{"formula": "Ru4NiPdAl4", "sg": "#38", "case": "-1% uniaxial deformation along [001]", "xc": "r2SCAN", "remark": "without LO-TO splitting", "top optical phonon [cm⁻¹]": 367}
{"formula": "RuRhCdSn", "sg": "#216", "case": "constrained to the RuRhZnSn lattice", "xc": "SOGGA11", "remark": "without LO-TO splitting", "top optical phonon [cm⁻¹]": 214}
{"formula": "MgHgS2", "sg": "#166", "xc": "r2SCAN", "remark": "without LO-TO splitting", "top optical phonon [cm⁻¹]": 389}
{"formula": "Ba4SSe3", "sg": "#166", "xc": "r2SCAN", "remark": "without LO-TO splitting", "top optical phonon [cm⁻¹]": 213}
{"formula": "AsNO", "sg": "#24", "xc": "r2SCAN", "remark": "without LO-TO splitting", "top optical phonon [cm⁻¹]": 991}
{"formula": "WRuSi2", "sg": "#187", "xc": "PBEsol", "remark": "without LO-TO splitting", "top optical phonon [cm⁻¹]": 439}
{"formula": "NiCu", "sg": "#221", "xc": "PBEsol", "remark": "without LO-TO splitting", "top optical phonon [cm⁻¹]": 276}
{"formula": "NbTi3Si4", "sg": "Pmm2", "xc": "PET-OMat-S (machine-learned potential)", "remark": "without LO-TO splitting", "top optical phonon [cm⁻¹]": 406}